Calculated properties

GGA-PBEsol run on Ba2RuZnN (P4/mmm) finished: bulk modulus = 63 GPa
r²SCAN+D4 run on ordered Ba0.5Sr0.5O2 (Cmmm) finished: mean electron effective mass = 0.59 m_e